Compound, Case, Method, Remark, Result
Be-Ti co-doped wurtzite AlN with 8.33% Be and 8.33% Ti on the cation sites, "cell and ions relaxed to zero stress, one Al40Be4Ti4N48 SQS cell, single ferroelectric domain", HSE06 hybrid DFT, the same calculation in r2SCAN+rVV10 missed its lab check, "piezoelectric strain constant d33 7.3 pm/V; piezoelectric strain constant d31 -2.6 pm/V; piezoelectric strain constant d15 -1.8 pm/V; effective thin-film piezoelectric constant d33,f, clamped in plane, along c 5.39 pm/V"
cubic diamond (C), substitutional bismuth dopant, r2SCAN meta-GGA, -, "r_min(Bi–C), charge state q = +1 1.92 Å; displacement of Bi from the lattice site in charge state +1 0.01 Å; r_min(Bi–C), charge state q = 0 1.95 Å; displacement of Bi from the lattice site in charge state 0 0.03 Å; r_min(Bi–C), charge state q = -1 1.98 Å; displacement of Bi from the lattice site in charge state -1 0.08 Å"
amorphous Si3N4 with 4.3×10¹⁴ cm⁻² NH2 and 4.3×10¹⁴ cm⁻² NH, "reaction N-H* + MoO2Cl2 → N-MoO2Cl* + HCl at a full inhibitor layer of CF3C2H4SH (bound by CF3C2H4SH + NH2* → C3H4SF3* + NH3; 3.4 per nm²), less one molecule per cell,, supercell area of 1.16 nm²", optB88-vdW//r2SCAN+rVV10, not checked against measurements; a lower path may exist; its edge-sharing tetrahedra may be unusually reactive; one patch of a glass that a learned potential made; the reference layer relaxed to a lower form; the slab has a lower form, saddle-point energy relative to the isolated reactants 0.17 eV; barrier height measured from the adsorbed state 1.06 eV
gas-phase dissociative electron attachment e⁻ + SeCl(NMe2) → Se(NMe2) + Cl⁻, -, ωB97M-V//ωB97X-D3(BJ), not checked against measurements, thermochemical threshold at 0 K -1.03 eV